| crystal | symmetry | functional | electronic density of states near the Fermi level (within about 0.4 eV) [states/eV per atom] |
|---|---|---|---|
| orthorhombic CaYRh4Ge4 | Cmmm, No. 65 | BEEF-vdW | 0.480 |